Computed values

formula, space group, functional, ΔEf [eV atom⁻¹], measured
Ba₃HfSe₅, No. 189, DFT (r2SCAN), -1.90, -
Al₂HfN₃, No. 36, DFT (r2SCAN), -1.43, -
Cr₂O₆Sb, No. 136, r2SCAN+U, -2.02, -
Ga2O, P-3m1, DFT (r2SCAN), -1.01, Ga2O (phase not stated): formation enthalpy = -1.19 eV/atom (298 K)